Simulation summary

Hf2ZrS [P-6m2] by r2SCAN meta-GGA => total magnetic moment per atom 0.0 Bohr magnetons per atom
Hg3SnF6 [R-3] by r²SCAN+rVV10 => total magnetic moment per atom 0.0 Bohr magnetons per atom
Pd3Ge [Pbam] by r2SCAN meta-GGA => total magnetic moment per atom 0.0 Bohr magnetons per atom
K2Cd3Br8 [R-3m] by r²SCAN+rVV10 => total magnetic moment per atom 0.0 Bohr magnetons per atom
Ge2TeSe [R3m] by rev-vdW-DF2 => total magnetic moment per atom 0.0 Bohr magnetons per atom
RbGeBr3 [R3m] by optB86b-vdW => total magnetic moment per atom 0.0 Bohr magnetons per atom
LiBH3 [Pa-3] by r2SCAN meta-GGA => total magnetic moment per atom 0.0 Bohr magnetons per atom
PbZnVO4(OH) [P212121] by r²SCAN+rVV10 => total magnetic moment per atom 0.0 Bohr magnetons per atom
Pa2Re3Al9 [Cmcm] by r2SCAN meta-GGA => total magnetic moment per atom 0.0 Bohr magnetons per atom
Os2Be [I4/mmm] by DFT (PBEsol) => total magnetic moment per atom 0.0 Bohr magnetons per atom
NaSr2IO6 [P21/c] by r2SCAN meta-GGA => total magnetic moment per atom 0.0 Bohr magnetons per atom
Ba2ZnTeO6 [R-3m] by r²SCAN+rVV10 => total magnetic moment per atom 0.0 Bohr magnetons per atom